DFT (r2SCAN) gives the (100) surface of PdAu (P4/nmm) (8.6 Å film) a calculated VBM–CBM gap of 0.00 eV.